r2SCAN run on Cd2Ge7O16 in P-4b2 finished: energy separation ΔE to the next valence band = 0.00 eV
r2SCAN run on cerium yttrium titanium nitride (Ce2YTiN5) in Cmc21 finished: energy separation ΔE to the next valence band = 0.00 eV
r2SCAN run on Ba2O7PV in Cm finished: energy separation ΔE to the next valence band = 0.22 eV
r2SCAN+rVV10 run on C11H18O3S2 in C2 finished: energy separation ΔE to the next valence band = 0.01 eV
r2SCAN run on stannite Cu2Se4SiZn finished: energy separation ΔE to the next valence band = 0.00 eV
r2SCAN+rVV10 run on Br7Ge2Na2Rb in Imm2 finished: energy separation ΔE to the next valence band = 0.49 eV
r2SCAN+rVV10 run on C6H9NO4 in P212121 finished: energy separation ΔE to the next valence band = 0.00 eV
r2SCAN+rVV10 run on rubidium lithium tantalum selenide (RbLi2TaSe4) in Ama2 finished: energy separation ΔE to the next valence band = 0.49 eV
r2SCAN+rVV10 run on AuBr2S2 in P-1 finished: energy separation ΔE to the next valence band = 0.24 eV
r2SCAN run on sodium platinum rhodium oxide (NaPtRhO4) in Imma finished: energy separation ΔE to the next valence band = 0.00 eV
r2SCAN+rVV10 run on C3H11Br3InNSi in P21/c finished: energy separation ΔE to the next valence band = 0.00 eV
r2SCAN+rVV10 run on C18H19N in C2 finished: energy separation ΔE to the next valence band = 0.01 eV
r2SCAN+rVV10 run on IO5V in Cc finished: energy separation ΔE to the next valence band = 0.15 eV
r2SCAN+rVV10 run on C6H4BO2Cl in C2/c finished: energy separation ΔE to the next valence band = 0.70 eV
r2SCAN run on lithium arsenide (Li3As11) in Cm finished: energy separation ΔE to the next valence band = 0.44 eV
r2SCAN run on O6TeZn3 in R3 finished: energy separation ΔE to the next valence band = 0.00 eV
r2SCAN+rVV10 run on Na3SiTe3 in P21/c finished: energy separation ΔE to the next valence band = 0.00 eV
r2SCAN run on TlH2PO3 in Pna21 finished: energy separation ΔE to the next valence band = 0.22 eV
r2SCAN+rVV10 run on PI3 in P63 finished: energy separation ΔE to the next valence band = 0.00 eV
r2SCAN+rVV10 run on Br8C2Pr5 in P-1 finished: energy separation ΔE to the next valence band = 0.06 eV
r2SCAN+rVV10 run on ordered K0.5Na0.5InBr2 in P2/m finished: energy separation ΔE to the next valence band = 0.45 eV
r2SCAN+rVV10 run on Ba2AuBi in Fm-3m finished: energy separation ΔE to the next valence band = 0.71 eV
r2SCAN+rVV10 run on promethium indium tin bromide (PmInSnBr6) in P-31c finished: energy separation ΔE to the next valence band = 0.21 eV
r2SCAN run on calcium palladium arsenide (CaPdAs) in Pnma finished: energy separation ΔE to the next valence band = 0.00 eV